Calculated properties

According to DFT (PBEsol), Al_Si at the Σ11 (113)[1-10] symmetric tilt grain boundary in CaF2-type NiSi2 (A = 0.72 nm² per solute) (remark: not checked against measurements) has a minimum segregation energy over all sites, relative to a substitutional site in bulk NiSi2 (negative if bound) of 0.05 eV. At the r2SCAN meta-GGA level, Si substituting for Ni at the coincidence interface of Si-terminated NiSi2(111) with Ti-terminated TiN(111) (substituting on the most open Ni site, one antisite atom per 0.88 nm², matched at 7:12 surface cells, rotated by 10.9°, TiN strained by -2.8% and -2.8%) (remark: not checked against measurements; an idealized interface, with no sites tried inside the TiN) shows a bulk-to-segregation-site energy difference for the solute, substitutional in bulk NiSi2 as reference (negative = exothermic segregation) of -0.94 eV.